compound	space group	functional	D_calc [g/cc]	ΔE vs. competing phases [meV atom⁻¹]	crystal binding energy relative to isolated atoms [eV atom⁻¹]
Cs3SbO4	Pnma	r²SCAN+rVV10	4.89	-164	3.84